| crystal | symmetry | system | method | E$_{surf}$ [J/m2] |
|---|---|---|---|---|
| Fe3Si | P63/mmc | (0001) surface, 4.1 Å film | SevenNet-0 (machine-learned potential) | 1.8 |